| crystal | space group | case | method | remark | result |
|---|---|---|---|---|---|
| Al4 Co5 La2 Pt1 | Cmmm, #65 | - | DFT (PBEsol) | - | calculated density 7.843 g cm⁻³; mean nearest-neighbour (NN) spacing 2.516 Å; lattice constant a 5.272 Å; b lattice parameter 9.358 Å; cell length c 7.514 Å; average distance from Pt to its 8 nearest neighbors 2.599 Å |
| NaRhTe2 | R-3m | - | DFT-LDA | doubtful: the gap is so narrow that the bands may be inverted | reciprocal of the direction-averaged inverse hole effective mass 0.597 mₑ |
| As1 Cs2 Sb1 Sr2 | P4mm, #99 | - | r2SCAN meta-GGA | - | V/N 45.0 Å³/atom |
| Cu1 Mo1 Nb1 Ti1 | F-43m, #216 | - | TM | - | V/N 15.4 Å³/atom |
| Ni5 Ta1 | P-62m, #189 | lattice parameters set to VNi₅ values | HISS | - | calculated VBM–CBM gap 0.00 eV |
| F6 Ga1 K1 Sn1 | P312, #149 | - | r2SCAN meta-GGA | - | min. optical phonon freq. at Γ (imag. as negative) -81.22 cm-1; ε∞ (isotropic average) 2.567; zero-frequency electronic refractive index (directional average) 1.602; optical birefringence (extraordinary minus ordinary) -0.009 |
| Ge1 Se4 Sn1 | P-42c, #112 | - | r2SCAN meta-GGA | - | calculated minimum direct energy gap 0.919 eV |
| MgYAu2 | P4/mmm | - | HSEsol | - | calculated VBM–CBM gap 0.00 eV |